DFT results

Tl2NpW3O12 in R-3m, recoil-free γ-ray resonance absorption by neptunium-237 by DFT (r2SCAN) -> isomer shift against NpAl2 (Np) -11 mm/s
Na2NpTiS4 in P2/m, 237Np Mössbauer spectrum by DFT (r2SCAN) -> isomer shift against NpAl2 (Np) 6 mm/s
NaNpMo2O8 in I-4, 237Np Mössbauer spectrum by DFT (r2SCAN) -> isomer shift against NpAl2 (Np) 28 mm/s
Cs2Pa3NpO12 in R-3m, recoil-free γ-ray resonance absorption by neptunium-237 by DFT (r2SCAN) -> isomer shift against NpAl2 (Np) -84 mm/s, quadrupole coupling (Np) 18.82 mm/s, field gradient Vzz (Np) 9.62 ×10²¹ V/m², field gradient's asymmetry (Np) 0.00
CaNpZrO6 in P-31c, recoil-free γ-ray resonance absorption by neptunium-237 by DFT (r2SCAN) -> isomer shift against NpAl2 (Np) -60 mm/s
RbLiNp2Se4 in Cmcm, recoil-free γ-ray resonance absorption by neptunium-237 by r2SCAN+rVV10 -> isomer shift against NpAl2 (Np) 24 mm/s
Cs2LaNpSe4 in P-3m1, 237Np Mössbauer spectrum by r2SCAN+rVV10 -> isomer shift against NpAl2 (Np) 24 mm/s
RbIn2NpBr6 in R3, recoil-free γ-ray resonance absorption by neptunium-237 by DFT (r2SCAN) -> isomer shift against NpAl2 (Np) 29 mm/s
Na3NpTi2S6 in C2/m, recoil-free γ-ray resonance absorption by neptunium-237 by DFT (r2SCAN) -> isomer shift against NpAl2 (Np) 7 mm/s
Rb3PaNp2Te6 in C2/m, recoil-free γ-ray resonance absorption by neptunium-237 by r2SCAN+rVV10 -> isomer shift against NpAl2 (Np) 26 mm/s
RbMnNpO6 in P312, 237Np Mössbauer spectrum by DFT (r2SCAN) -> isomer shift against NpAl2 (Np) -78 mm/s
Ba3In2NpO9 in P-3m1, 237Np Mössbauer spectrum by DFT (r2SCAN) -> isomer shift against NpAl2 (Np) -62 mm/s